1. titanium disilicide [Fddd, no. 70], freestanding 1.24-nm-thick (111)-oriented thin film, with a the shortest axis and c the longest, 20 atomic layers, both faces Si-terminated and cut 0.28 Å above the next Si layer, with 4.4 F atoms/nm² adsorbed in an ordered layer on the top face, 300 K, current along [10-1]: r2SCAN (remark: not checked against measurements; for the clean film: partly reconstructed from the ideal cut) ballistic conductance normalised by that of the bare film for the same transport direction 0.963